formula & case & method & remark & nearest surface Rh distance from adsorbate O [Å] & O–O bond distance in the adsorbate [Å] \\
\hline
O2* on Cl-precovered Rh(211), 5.6 Cl nm⁻² & A = 1.07 nm² & rev-vdW-DF2 & an adsorbed state may be short-lived & 1.98 & 1.40 \\